- O-vacancy defect in low-density a-InGaZnO4 (5.24 g cm⁻³), 168-atom sample no. 3, Fermi level at the conduction band minimum, against ½O2: DFT (r2SCAN) (remark: a learned potential made the glass; not checked against measurements; corrected for the glass's own relaxation) lowest formation energy plus long-range migration barrier (charge +2) 3.47 eV
- O-vacancy defect in a-In-Ga-Zn-O of metal composition In:Ga:Zn = 10:1:1 (atomic), 177-atom sample no. 4, Fermi level at the conduction band minimum, against ½O2: HSE06 (relaxed in HSE06) (remark: a learned potential made the glass; not checked against measurements; the highest saddle's energy is only estimated; a lower path may be missing) lowest formation energy plus long-range migration barrier (charge +2) 2.43 eV
- O-vacancy defect in a-In-Ga-Zn-O of metal composition In:Ga:Zn = 1:3:6 (atomic), 154-atom sample no. 6, Fermi level at the conduction band minimum, against ½O2: HSE06 (relaxed in HSE06) (remark: a learned potential made the glass; not checked against measurements; corrected for the glass's own relaxation) lowest formation energy plus long-range migration barrier (charge +2) 3.74 eV
- O-vacancy defect in an a-Ga-Zn-O film composition of Ga:Zn = 2:1 (atomic), 168-atom sample no. 2, Fermi level at the conduction band minimum, against ½O2: HSE06 (relaxed in HSE06) (remark: a learned potential made the glass; not checked against measurements) lowest formation energy plus long-range migration barrier (charge +2) 5.12 eV
- interstitial H in amorphous In-Ga-Zn oxide (In:Ga:Zn = 1:4:1), 174-atom sample no. 2, Fermi level at the conduction band minimum, against ½H2: DD-PBE0 (remark: a learned potential made the glass; the activation energy is too high, to judge by measurements) lowest formation energy plus long-range migration barrier (charge +1) 1.38 eV
- H interstitial in an amorphous Ga-Zn mixed oxide (Ga:Zn = 1:2 by moles of metal), 156-atom sample no. 1, Fermi level at the conduction band minimum, against ½H2: HSE06 (relaxed in HSE06) (remark: a learned potential made the glass; the activation energy is too high, to judge by measurements) lowest formation energy plus long-range migration barrier (charge +1) 0.82 eV
- O-vacancy defect in an a-In-Zn-O film composition of In:Zn = 1:5 (atomic), 150-atom sample no. 6, Fermi level at the conduction band minimum, against ½O2: DD-PBE0 (remark: a learned potential made the glass; not checked against measurements) lowest formation energy plus long-range migration barrier (charge +2) 3.73 eV
- an O vacancy in amorphous Ga-Zn oxide (Ga:Zn = 5:1), 174-atom sample no. 4, Fermi level at the conduction band minimum, against ½O2: HISS (remark: a learned potential made the glass; not checked against measurements) lowest formation energy plus long-range migration barrier (charge +2) 6.39 eV
- O-vacancy defect in a-In-Ga-Zn-O of metal composition In:Ga:Zn = 2:3:1 (atomic), 174-atom sample no. 8, Fermi level at the conduction band minimum, against ½O2: hybrid DFT (HSE06) (remark: a learned potential made the glass; not checked against measurements; corrected for the glass's own relaxation) lowest formation energy plus long-range migration barrier (charge +2) 3.31 eV
- an O vacancy in amorphous In-Ga-Zn oxide (In:Ga:Zn = 4:1:1), 174-atom sample no. 2, Fermi level at the conduction band minimum, against ½O2: DFT (r2SCAN) (remark: a learned potential made the glass; not checked against measurements; the highest saddle's energy is only estimated; corrected for the glass's own relaxation) lowest formation energy plus long-range migration barrier (charge +2) 3.00 eV
- H_i in a-Ga2O3, 180-atom sample no. 8, Fermi level at the conduction band minimum, against ½H2: HISS (remark: a learned potential made the glass; the activation energy is too high, to judge by measurements; the highest saddle's energy is only estimated) lowest formation energy plus long-range migration barrier (charge +1) 1.79 eV
- interstitial H in a non-crystalline In-Ga-Zn mixed oxide (In:Ga:Zn = 5:1:3 by moles of metal), 168-atom sample no. 1, Fermi level at the conduction band minimum, against ½H2: DD-PBE0 (remark: a learned potential made the glass; the activation energy is too high, to judge by measurements) lowest formation energy plus long-range migration barrier (charge +1) 0.31 eV